{"formula": "SrNiYTaO6", "sg": "F-43m", "xc": "SCAN", "m_e* [m0]": 0.73}